Computed values

Q: What does RPBE//rev-vdW-DF2 give for MoF6* on Si-terminated tetragonal MoSi2(112) with Mo* preadsorbed at 19.4 nm⁻² (1.24 nm² cell) (remark: the same calculation in rev-vdW-DF2 missed its lab check on clean surfaces; the surface itself rearranges; the layer rearranges into a lower form than its reference; an adsorbed state may be short-lived; a ligand has nearly left the adsorbed molecule; it binds differently on the clean surface)?
A: The change in adsorption energy relative to the clean surface (positive = weaker binding) is -2.07 eV.

Task: estimate the transition-state theory on r²SCAN+rVV10 (no better than guessing on published processes) result for the initial uptake of bis(ethylcyclopentadienyl)ruthenium after the inhibitor 1,3-dimethylimidazol-2-ylidene (100 Pa; a full layer wherever it stays) on clean Ru(0001) vs. methylated amorphous SiO2 as a proxy for SiOCH, with Si-CH3 and OH densities of 2.8 and 1.4 nm⁻² (precursor at 10 Pa) (remark: this method missed its lab check on sticking probabilities; first steps on ideal surfaces, not a film's selectivity; one patch of a glass that a learned potential made; the limits are for a further step that takes 1 s or no time; the slab may have a lower form; this approach missed its lab check on selectivity; uptake on Ru(0001) is rough; uptake on SiOCH may be too high).
Answer: lower limit of log_10[R_uptake(Ru(0001))/R_uptake(SiOCH)] at 150 °C -9.8 and upper limit of log10(R_Ru(0001)/R_SiOCH) for uptake at 150 °C -5.8

Task: estimate the LC-ωPBE-D3(BJ)/SMD//B3LYP-D4 result for the aqueous cleavage of the In-O bond of [In(OH)3-OSi(OH)3]⁻ (a cluster model of a silicate of In) by HCl (3 further explicit waters, etchant at 1 mol/L, its parts already together, a path on which the metal first binds the new group) (remark: this method missed its lab check; the change with temperature is unreliable; the metal has fewer neighbors than in many solids, so may react far more easily than its film; the metal may hold too few waters; ωB97M-V's barriers on metals are below measured ones; forms with a further bridge, which can be much lower, were left out).
Answer: log10 of the Eyring rate constant per bond (s⁻¹) at 80 °C and 1 M preassociated etchant 8.1

Task: estimate the r²SCAN with spin–orbit coupling + Boltzmann transport with a constant mean free path result for hexagonal Zr2Ni12P7 (space group P-6) (r2SCAN structure) (remark: the same calculation in r2SCAN missed its lab check; the mean Hall coefficient's sign depends on the scattering that is assumed; so anisotropic that a polycrystal's value can lie far from the mean).
Answer: initial slope dρ_H/dB of the ordinary Hall resistivity for B ∥ a at 295 K (negative if electron-like) 5.50 ×10⁻¹⁰ m³/C, initial slope dρ_H/dB of the ordinary Hall resistivity at 295 K for B ∥ c (negative if electron-like) -17.3 ×10⁻¹⁰ m³/C and 295 K ordinary Hall coeff. (low field, avg. over directions, − for electrons, + for holes) -2.09 ×10⁻¹⁰ m³/C

Task: estimate the r²SCAN+rVV10 result for the etch step H2O2(g) → H2O (near the surface, with no covalent bond to it) + O (on a further Si and its neighbour Si), with the surface's Si-Si parted (the first reaction of H2O2 near the Si-Si dimer bond of (*Si)2(*SiH)SiH; biaxially strained by +2%) on Si(100)-(2×1), with one H on each dimer atom (1.23 nm² cell).
Answer: TS bond distance of the O–O bond cleaved in the reaction 1.72 Å and lower limit for the imaginary reaction-coordinate frequency of the activated complex 397 1/cm

Task: estimate the r2SCAN result for an O atom (bonded to 4 Zn; 3.79 Å from the defect) at interstitial H (charge +1; as a hydroxyl; nearest metals Zn at 2.5 Å, Zn at 2.5 Å, Zn at 2.5 Å, Zn at 2.6 Å and Zn at 2.7 Å) in non-crystalline In-Zn oxide of metal composition In:Zn = 1:5 (remark: such values missed their lab check; a learned potential made the glass).
Answer: ¹⁷O QCC (C_Q) 2.17 MHz and quadrupole asymmetry parameter η 0.70

Task: estimate the transition-state theory on r²SCAN+rVV10 result for bis(ethylcyclopentadienyl)ruthenium adsorbed on a full inhibitor layer of HCOOH (bound by HCOOH → CHO2* + ½ H2; 6.7 per nm²) on bare Cu(111) (1.48 nm² cell, gas at 10 Pa) (remark: not checked against measurements; with estimated vibrations).
Answer: log10 of the equilibrium fractional coverage by the intact molecule at 250 °C, ignoring reactions -5.7

Q: What does PBEsol on rescaled r²SCAN geometries give for a freestanding (100) thin film (t = 1.11 nm) of cubic W (space group Im-3m) (7 atomic layers) (remark: this method missed its lab check on elements' work functions; the relaxation wasn't fully converged)?
A: The workfunction ϕ is 4.19 eV.

Task: estimate the LDA result for zinc-blende-type Ga0.75Sc0.25N alloyed with La at a cation fraction of 12.5% (stress-free, one quasi-random Ga30Sc12La6N48 cell) (remark: not checked against measurements).
Answer: energy relative to the wurtzite phase 51.6 meV per formula unit

Task: estimate the transition-state theory on ωB97M-V//r²SCAN+rVV10 result for the reaction HexSH → C6H13S* + H* (by S-H scission, opening one of the surface's Si-O bonds; HexSH = hexanethiol) on amorphous SiO2 with 4.1 OH per nm² (1.45 nm² cell, gas at 10 Pa) (remark: r2SCAN+rVV10 missed its lab check on sticking probabilities; a lower path may exist; one patch of a glass that a learned potential made; the product can fall back, so it assumes a further step that takes 1 s; the saddle covers only part of the step; the slab has a lower form; with estimated vibrations).
Answer: log10(r_net / s⁻¹) per site at 150 °C, competing reactions neglected -13.2, log10(r_net / s⁻¹) per site at 250 °C, competing reactions neglected -13.4, log10(r_net / s⁻¹) per site at 350 °C, competing reactions neglected -13.6 and log10(r_net / s⁻¹) per site at 450 °C, competing reactions neglected -13.7

Q: What does r2SCAN give for tantalum interstitial in amorphous Ta4N5 (relaxed from the largest voids, mean over sites) (remark: this method missed its lab check; a learned potential made the glass; the glass settled further at some sites; single hops understate the barrier to diffusion)?
A: The migration barrier of the lowest-energy single hop, relative to its starting site is 1.53 eV and the saddle-point solution energy of the lowest-barrier hop vs. bulk Ta is 1.70 eV.

Task: estimate the ωB97M-V//r²SCAN+rVV10 result for the reaction Sc* + 3 F* + 2 HI(g) → Sc vacancy + ScFI2(g) + 2 HF(g) at a top Sc atom (originally bonded to 6 F) on ScF3(100) surface at a six-coordinate site (1.62 nm² cell) (remark: r2SCAN+rVV10 missed its lab check on which materials etch; includes a rearrangement of the surface; the vacancy's form may be peculiar to r2SCAN+rVV10).
Answer: overall reaction energy per atom removed 5.03 eV

Q: What does HSE06 give for the hydrogen-vacancy pair (H_{i}–Vac_{O}) in bixbyite In2O3 (space group Ia-3) (net spin 0 μB at charge +3 and 1 μB at charge +2) (remark: one charge is never the lowest (negative U); the pair isn't bound at some charges; such values missed their lab check)?
A: The reorganisation energy λ for q = +3, starting at the q = +2 equilibrium geometry is 0.51 eV, the Huang–Rhys factor in charge state +3, starting from the geometry of charge state +2 is 15, the accepting-mode phonon energy ħΩ for charge state +3, along the +3/+2 configuration coordinate is 24 meV and the accepting-mode phonon energy ħΩ for charge state +2, along the +3/+2 configuration coordinate is 15 meV.

Q: What does r²SCAN+rVV10 give for the reaction Si-Si + HF → Si-F + H-Si of one molecule with one Si-Si bond in silicon-rich hydrogenated amorphous silicon nitride (SiN:H) with 13% H (modelled as Si52N56H16) (at one 2.56 Å bond picked for a low transition state, with the attacked Si bonded to 1 H, 2 N and 1 Si, and the leaving Si to 1 N and 3 Si at angles of 89°, 118° and 126° to the bond) (remark: this method missed its lab check on reaction energies; the glass is a bond-switching model)?
A: The Δ_rG at 25 °C and gas partial pressures of 1 bar each is -0.61 eV, the Δ_rG at 400 °C and gas partial pressures of 1 bar each is -0.03 eV and the Δ_rG at 900 °C and gas partial pressures of 1 bar each is 0.72 eV.

Task: estimate the r²SCAN+rVV10 on r²SCAN geometries result for an extra Ir atom in hydrogenated amorphous silicon nitride (SiN:H) with 20% H (charge -1, Fermi level at mid-gap, mean over cells' lowest sites) (remark: not checked against measurements; the glass is a bond-switching model).
Answer: solution energy relative to bulk Ir 1.08 eV and formation energy with μ_Ir set to the energy of an isolated Ir atom -6.50 eV

Task: estimate the RPBE//rev-vdW-DF2 result for the bond scission of adsorbed Al(CH3)3Cl that gives Al(CH3)3* and Cl* on cobalt (0001) (remark: a bond is so stretched that an adsorbate may be little more than its pieces; only an estimate, as no saddle converged; a reactant or product has no intact minimum).
Answer: activation barrier relative to the adsorbed reactant 0.17 eV

Task: estimate the r²SCAN+rVV10 result for O-deficient orthorhombic Pca2_1 Hf0.5Zr0.5O2 with uncompensated vacancies on 3.12% of the O sites (stress-free, one quasi-random Hf16Zr16O62 cell).
Answer: Hf effective coordination number 6.7, mean Hf bond length 2.132 Å, Zr effective coordination number 6.4, mean Zr bond length 2.140 Å, O effective coordination number 3.4 and mean O bond length 2.135 Å

Task: estimate the one-shot HSE06 on r²SCAN+rVV10 orbitals and geometries result for a freestanding ZrO2 membrane with (100) faces and 6 cation layers, derived from the antipolar orthorhombic Pbca polymorph (indexed on a 10.1 × 5.3 × 5.1 Å cell, with 3 H2O taken up on each face per 27 Å² cell) (remark: the same calculation in r2SCAN+rVV10 missed its lab check).
Answer: surface formation energy (mean of both faces, relative to the crystal and free H2O at 0 K) -0.31 J m-2 and reaction energy per H2O taken up by the bare film (negative if exothermic) -1.148 eV

Q: What does scalar-relativistic r²SCAN give for the Mn + Tc system (two neutral atoms in free space) (lowest electronic state found, spin-unrestricted)?
A: The difference between the numbers of majority- and minority-spin electrons at 0.25 Å is 0.00, the difference between the numbers of majority- and minority-spin electrons at 0.3 Å is 0.00, the difference between the numbers of majority- and minority-spin electrons at 0.35 Å is 0.00, the difference between the numbers of majority- and minority-spin electrons at 0.4 Å is 0.00, the difference between the numbers of majority- and minority-spin electrons at 0.45 Å is 0.00 and the difference between the numbers of majority- and minority-spin electrons at 0.5 Å is 2.

Q: What does harmonic transition-state theory on rev-vdW-DF2 give for the decomposition of adsorbed Mo(NH2)(CO)4 to adsorbed Mo(NH2)(CO)3 and CO over the Mo/N-terminated (001) surface of β-Mo2N (remark: this method missed its lab check on barriers)?
A: The log10(k_1/s⁻¹), forward step, T = 200 °C is 11.8, the log10(k_1/s⁻¹), forward step, T = 300 °C is 12.1, the log10(k_1/s⁻¹), forward step, T = 400 °C is 12.4 and the lg(k_rev/s⁻¹) at 300 °C, site-normalised, unit coverages is 8.9.

Q: What does PBEsol give for Cr diffusion along the Σ9 (221)[1-10] symmetric tilt grain boundary in fcc Au (remark: the same calculation in r2SCAN missed its lab check)?
A: The E_seg relative to the most stable bulk Au site (negative = bound) is 0.00 eV.

Task: estimate the HSE06 on r²SCAN geometries (VASP) result for interstitial Cu atom at an intrinsic stacking fault (ISF) on (111) in cubic GaP (space group F-43m) (charge +1, relative to its lowest site in the bulk on the polar fault's lower-energy side) (remark: not checked against measurements; uncertain by about 0.005 eV from the potential step across the fault).
Answer: E_site (0.3 Å from the fault midplane toward the anion face, neighbors: 3 P + 3 Ga) 0.112 eV and relative defect energy ΔE at a site neighbouring 4 P, 4.4 Å from the fault mid-plane on the anion-face side -0.013 eV

Task: estimate the HSE06 (partly with r²SCAN force constants) + T-matrix and Boltzmann transport result for iron at an interstitial site in diamond (C) (charge +1, 1 unpaired electron, no free-carrier scattering) (remark: the same calculation in r2SCAN missed its lab check on dopants that give free carriers; leaves out scattering by the defect's spin or reorientation; rough, as it's largely extrapolated to long waves; from a small supercell, whose images affect the defect strongly).
Answer: lattice thermal conductivity (LTC) with 1 × 10^21 defects/cm^3 at T = 300 K 112 W m-1 K-1

Task: estimate the r²SCAN ΔSCF result for an In atom (with a share of the trapped electrons; neighbours O at 2.22, 2.27, 2.31 and 2.62 Å; nearest metal Zn at 2.91 Å; 2.6 Å from the defect) at an O vacancy holding one H (charge -1; as H on metal; the missing O was bonded to 4 In; nearest metals In at 1.7 Å, In at 2.2 Å, In at 2.3 Å, In at 2.6 Å and In at 3.7 Å) in amorphous In-Ga-Zn oxide (In:Ga:Zn = 5:1:6) (remark: not checked against measurements; a learned potential made the glass; it may ionize in a larger cell; metals trap two of the electrons, and in HSE06 such forms are almost never as stable as charge +1; without the cell's charged background, about 0.2 eV higher per unit of positive charge).
Answer: In 3d binding energy relative to the average for indium in the defect-free film -0.66 eV